Calculated properties

[r²SCAN] MnZnCl₂ (No. 12): computed band gap = 0.76 eV